α-cristobalite SiO2(101) with 4.9 single silanols per nm², band of the Si-O stretch of OH bonded to Si (mixed with the motion of the slab's own bonds; the higher in wavenumber of 2 such; 2 modes per cell) at the reacting site before the step O-HfCl3* + glycol → O-HfCl2(OCH2CH2OH)* + HCl (earlier: HfCl4 binds at O-H and loses Cl as HCl), 1.6 nm² cell | r2SCAN+rVV10 | mean bond length ⟨r⟩ of the stretching bonds 1.616 Å | Cartesian spring constant between the bonded atoms along the internuclear axis 28.6 eV/Å² | weight of the assigned motion in the band 69 %
a-InZnO (In:Zn = 1:2), O atom (bonded to 1 In and 2 Zn; to 1 In and 3 Zn without the defect; 1.48 Å from the defect) at interstitial H (charge +1; as a hydroxyl; nearest metals Zn at 2.3 Å, Zn at 2.4 Å, Zn at 2.5 Å, In at 2.6 Å and Zn at 2.7 Å) | r²SCAN (remark: not checked against measurements; a learned potential made the glass; includes a lasting rearrangement of the glass; without the cell's charged background, about 0.2 eV higher per unit of positive charge; with the core hole its sign may differ) | initial-state O 1s core-level binding energy shift relative to the O average in the defect-free film 0.07 eV | defect-induced initial-state shift in the O 1s binding energy of the same atom 0.20 eV
4H-carborundum, silicon–fluorine defect pair (Si_{C}–Fᵢ), 4H polytype, charge +3, on the C site with 4 Si at 1.89 Å, atom: F with 2 Si at 1.72 to 1.74 Å, part of the defect | HSE06 ΔSCF on r2SCAN geometries (remark: such values missed their lab check, which had only other elements) | F 1s core-level shift with respect to F_C in the +1 charge state 1.14 eV
gaseous V(NMe2)4, name: tetrakis(dimethylamido)vanadium | binary-encounter-Bethe (BEB) theory on G0W0 levels//ωB97X-D3(BJ) (remark: not checked against measurements) | electron-impact TICS at 8 eV 0.155 Å² | electron-impact TICS at 10 eV 1.51 Å² | electron-impact TICS at 12 eV 3.24 Å² | electron-impact TICS at 15 eV 7.11 Å² | electron-impact TICS at 20 eV 16.0 Å² | electron-impact TICS at 30 eV 28.5 Å²
a-GaZnO (Ga:Zn = 5:1), Ga atom (bonded to 4 O; 3.72 Å from the defect) at interstitial H (charge +1; as a hydroxyl; nearest metals Ga at 2.4 Å, Ga at 2.5 Å, Ga at 2.5 Å, Zn at 3.0 Å and Ga at 3.1 Å) | r²SCAN (remark: such values missed their lab check; a learned potential made the glass) | ⁷¹Ga NMR quadrupolar coupling parameter C_Q -11.7 MHz | quadrupolar asymmetry parameter ηQ 0.32
amorphous In-Ga-Zn oxide (In:Ga:Zn = 5:1:3), O vacancy (charge +1; the missing O was bonded to 3 In and 1 Zn; nearest metals Zn at 1.8 Å, In at 2.1 Å, In at 2.2 Å, In at 2.8 Å and Zn at 3.0 Å) | HSE06 (remark: not checked against measurements; a learned potential made the glass; it may ionize in a larger cell) | excess energy over the mean of the next higher and next lower charge states (positive means never the ground state) 0.82 eV
a-InZnO (In:Zn = 1:3), O atom (bonded to 1 In and 3 Zn; 3.84 Å from the defect) at interstitial H (charge +1; as a hydroxyl; nearest metals Zn at 2.4 Å, Zn at 2.4 Å, Zn at 2.6 Å, In at 2.6 Å and In at 2.9 Å) | r²SCAN (remark: such values missed their lab check; a learned potential made the glass) | oxygen-17 quadrupolar coupling C_Q 1.33 MHz | quadrupolar asymmetry parameter ηQ 0.62
reaction 5 Al(CH3CH(CH2)CH3)3(g) + TiI4(g) → TiAl(s) + 4 Al(CH3CH(CH2)CH3)2I(g) + 7 CH3C(CH2)CH3(g) + 7/2 H2(g) | rev-vdW-DF2 (remark: this method missed its lab check, putting depositions too far uphill) | reaction energy without zero-point or thermal corrections 4.12 eV | Gibbs free energy of reaction at 200 °C and 1 bar partial pressure of each gas -3.05 eV | Gibbs free energy of reaction at 300 °C and 1 bar partial pressure of each gas -4.34 eV | Gibbs free energy of reaction at 400 °C and 1 bar partial pressure of each gas -5.63 eV